DFT results

Task: estimate the TASK result for near-interfacial V_O in an amorphous HfO₂/SiO₂ bilayer, both layers amorphous (distance from interface 1 into the amorphous HfO₂: 2.7 Å) (remark: one site in one model; the same calculation in HSE06 missed its lab check).
Answer: thermodynamic charge-state transition energy (+1/0) measured from the valence band top of amorphous HfO₂ 3.73 eV

Task: estimate the r2SCAN ΔSCF on r2SCAN+rVV10 geometries result for an F atom (bonded to Si; one of 2 alike) of intact adsorbed SiF2 on Ru(0001)-(2×2) with 0.25 ML of O in hcp sites (0.99 nm⁻² coverage) (remark: its lab check passed, but had no case like this; a bond of the surface opens).
Answer: F 1s core-level binding energy relative to EF (calibrated against one experimental peak) 685.14 eV

Q: What does RPBE on rescaled rev-vdW-DF2 geometries give for one Pd-for-Si substitution 1.5 Å deep in IrSi(011) with Si termination (shortest axis b, longest axis c) (remark: the same calculation in rev-vdW-DF2 missed its lab check on pure metals; a whole plane shifted sideways, so it may depend on the slab's size)?
A: The energy to replace one silicon atom with palladium using the elemental solids as reservoirs is 2.59 eV.

Task: estimate the DFT (r2SCAN) result for a Ga atom (bonded to 5 O; to 4 O without the defect; 3.56 Å from the defect) at interstitial H (charge -1; as H on metal; nearest metals Ga at 1.5 Å, In at 2.2 Å, Ga at 2.7 Å, Ga at 3.1 Å and Ga at 3.2 Å) in a-InGaO (In:Ga = 1:5) (remark: not checked against measurements; a learned potential made the glass; usually not the lowest form at this charge; without the cell's charged background, about 0.2 eV higher per unit of positive charge; with the core hole its sign may differ).
Answer: initial-state Ga 1s core-level binding energy shift relative to the Ga average in the defect-free film -0.39 eV and initial-state gallium 1s core-electron binding energy minus that of the same atom without the defect -0.64 eV

Q: What does r2SCAN+rVV10 give for polar orthorhombic (Pca21) ZrO2 with Ga on 12.5% of the cation sites and compensating vacancies on 3.12% of the O sites (clamped to the polar phase's (111) plane at 0% biaxial strain, in its own lowest orientation, one quasi-random Zr28Ga4O62 cell) (remark: not checked against measurements; the best-oriented polar phase is strongly distorted)?
A: The shortest pseudocubic lattice parameter is 5.034 Å, the intermediate pseudocubic lattice parameter is 5.090 Å and the pseudocubic long-axis length is 5.264 Å.

Q: What does r2SCAN ΔSCF on r2SCAN+rVV10 geometries give for a C atom (in C6H18N3Ti; bonded to 3 H and N; 5.1 Å above the adsorbate-free surface's top heavy atom; one of 5 alike) of reacted TiCp(NMe2)3 (split into C6H18N3Ti (on Si and Ti) and C5H5 (on Ti)) on clean C54 TiSi₂(001) surface (0.64 nm⁻² coverage) (remark: its lab check passed, but had no case like this; the thin slab distorts; the surface is metastable, as it has a lower form; other products may be lower; the hole is probably overscreened in this small cell; a charge-transfer final state, so the main line may lie higher)?
A: The C 1s core-level binding energy relative to EF (calibrated against one experimental peak) is 286.02 eV.

Q: What does hybrid DFT (HSE06) give for V_Ga near the Si₃N₄/Al₀.₂₅Ga₀.₇₅N interface on the polar faces of Al₀.₂₅Ga₀.₇₅N (3.9 Å deep in Al₀.₂₅Ga₀.₇₅N from interface 2, the N-polar (0001̄) face of Al₀.₂₅Ga₀.₇₅N in contact with Si₃N₄, 4-fold N coordinated) (remark: one site in one model; the defect moves or rebonds away from this site; this method missed its lab check; includes rebonding)?
A: The offset ΔQ of the potential energy minima in the configuration coordinate diagram, +3/+1 is 12.4 amu^½ Å.

Task: estimate the HSE06-D3(BJ)//r2SCAN+rVV10 with a ωB97M-V cluster correction result for the etch step Cl2(g) → 2 Cl (together on the site's own Si), with the surface's Ge-Si (the named bond) and Si-Cl parted, and Ge-Cl formed (the first reaction of Cl2 near the Si-Ge back bond of (*Ge)(*Si)SiCl2; once the site has reacted with 1 Cl2) on Si0.5Ge0.5(100)-(2×1), with one Cl on each dimer atom (1.22 nm² cell) (remark: not checked against measurements; includes the strain of a crowded layer; one random arrangement of the alloy).
Answer: adsorption energy before reaction (negative if bound) -0.21 eV and E(product) − E(separated reactants) -2.33 eV

Q: What does r2SCAN molecular dynamics give for the recoil ejection of SiH from the surface of β-Si3N4(0001) with 6.0 Si-H and 6.0 NH per nm² (kick along the outward normal to the group SiH as a whole, which has 3 Si-N bonds to the surface and whose Si lies 1.16 Å below the highest atom, 1.50 nm² cell at 0 K) (remark: not checked against measurements; may be off, as the trajectory didn't conserve energy well)?
A: The estimated kinetic energy of outward center-of-mass motion of escaped SiH₂(NH) for a recoil of 19.9 eV is 0.12 eV.

Q: What does r2SCAN with semicore states give for a Zn atom (bonded to 4 O at 1.94 to 2.00 Å) in a-GaZnO (Ga:Zn = 5:1) (melt-quench model no. 7, without defects) (remark: such values missed their lab check; a learned potential made the glass)?
A: The ⁶⁷Zn C_Q is 16.2 MHz.

Task: estimate the DFT (r2SCAN) result for the (Al_Ga–Va_Ga) defect complex in wurtzite GaN (P6₃mc, no. 186) (total spin moment of 2 μB in the +1 charge state and 3 μB in the 0 charge state, with a metastable structure in the +1 charge state) (remark: may be a broken-symmetry spin state; the spin is unsure).
Answer: generalized coordinate change ΔQ, charge states +1/0 1.15 amu^½ Å and maximum atomic displacement between charge states +1 and 0 0.06 Å

Task: estimate the r2SCAN on r2SCAN+rVV10 geometries result for a substrate-free Hf₀.₅Zr₀.₅O₂ film with a thickness of 3 cation layers, cut parallel to the (111) plane of the polar Pca21 crystal (polarization along c, alternating Hf and Zr planes, 4 O per 45 Å² cell on each surface replaced by 2 F each) (remark: not checked against measurements; includes the effect of the field from its faces' net charge; it may have no barrier to the lower form; only metastable).
Answer: slab excess energy over the bulk crystal and isolated HF and H₂O at 0 K, divided by the combined area of both faces -1.050 J/m^2 and relative energy (references: monoclinic P21/c bulk, free HF and free H₂O, 0 K) -441.3 meV per cation

Task: estimate the rev-vdW-DF2 result for Al(C2H5)3 adsorbed on Al-terminated γ-TiAl(110) precovered with 3.7 N(CH3)2 per nm² (simulation cell of 1.37 nm² in the surface plane) (remark: this method missed its lab check on clean surfaces; it may split as it lands).
Answer: adsorption energy ΔE_ads (exothermic negative) -0.63 eV

Q: What does hybrid DFT (HSE06) give for the (Al_Si–Naᵢ) defect complex in alpha-quartz SiO₂ (P3₂21, no. 154) (charge -1, spin 1/2, about C1 symmetry, nucleus: Si with 4 O at 1.65 to 1.78 Å, with the most spin) (remark: this charge is never the stable one)?
A: The net unpaired spin inside the atomic Voronoi polyhedron is 0.554 electrons, the s contribution to the site's PAW-sphere spin magnetisation is 0.111 electrons, the Np↑ − Np↓ in the atom's PAW sphere is 0.116 electrons and the Nd↑ − Nd↓ in the atom's PAW sphere is 0.025 electrons.

Task: estimate the LAK on r2SCAN geometries result for an O atom (bonded to 2 In and 3 Zn at 2.08 to 2.29 Å) in a-InZnO (In:Zn = 1:2) (melt-quench model no. 7, without defects) (remark: such values missed their lab check; a learned potential made the glass).
Answer: oxygen-17 quadrupolar coupling C_Q -2.51 MHz

Q: What does DD-PBE0 on HSE06 geometries give for Be on In's site in bixbyite In2O3 (Ia-3) (charge +1, spin 1, on the In site with 6 O at a mean 2.19 Å, about C1 symmetry, nucleus: O with 4 In at 2.16 to 2.29 Å, 2.62 Å from the atom with the most spin) (remark: a lower, rearranged state exists)?
A: The isotropic ¹⁷O hyperfine constant A_iso is -7.75 MHz, the A_dip(¹⁷O) (A∥ = A_iso + 2A_dip) is -8.86 MHz, the ¹⁷O nuclear quadrupole coupling e²Qq/h is -1.29 MHz and the net unpaired spin inside the atomic Voronoi polyhedron is 0.100 electrons.